First-principles data

## Co4Ga3Ge (space group P4/mmm, tetragonal), +0.5% strain applied along the [110] axis
r2SCAN results
density of states within about 0.2 eV of the Fermi level: 0.389 states/eV per atom
spin polarisation near the Fermi level: 27.03 %
largest spin moment on one atom: 0.778 μB
energy relative to the unstrained cell: 0.193 meV/atom
uniaxial stress, positive in tension: 1.020 GPa

## Mg6Al2N (space group Fm-3m)
WC results
volume: 18.1 Å³ per atom

## CuHg2GaSe4 (space group I-4, tetragonal), +2.25% [110]/[001] shear strain
GAM results
remark: without LO-TO splitting
highest zone-center phonon: 207 cm⁻¹

## HfTi2Pt4P4 (space group I-42m, tetragonal)
LDA results
remark: doubtful: it includes the strain energy of another functional's geometry
formation energy: -0.78 eV per atom